DFT results

Within rev-vdW-DF2, MoCpCl adsorbed on Mo(110) is found to have a shortest Mo_ads–Mo_surf distance of 2.43 angstrom, a shortest C–Mo bond length between adsorbate and surface of 2.16 angstrom, a shortest Cl–Mo bond length between adsorbate and surface of 2.56 angstrom, a molybdenum–carbon bond length in the adsorbate of 2.40 angstrom, a maximum C-C bond length within the adsorbate of 1.51 angstrom and a molybdenum–chlorine bond length in the adsorbate of 2.42 angstrom.
Within rev-vdW-DF2, Mo((CH3)3CNH)((CH3)3CN)(NH3) adsorbed on Mo/N-terminated β-Mo2N(001) (remark: the program warned about an electronic state) is found to have a shortest Mo_ads–Mo_surf distance of 2.42 angstrom, a shortest N–Mo bond length between adsorbate and surface of 2.06 angstrom, a maximum C-C bond length within the adsorbate of 1.54 angstrom, a longest Mo–N bond in the adsorbed species of 2.30 angstrom and a longest C–N bond in the adsorbed species of 1.50 angstrom.